r²SCAN shifted to the HSE06 gap predicts that Sr3InAlO6 [R-3c] has a RI (long-wavelength limit) of 1.87, a high-frequency relative permittivity of 3.51, a n at 589 nm of 1.91, an optical anisotropy Δn in the long-wavelength limit of 0.067, a birefringence at 589 nm of 0.073 and a νd of 39.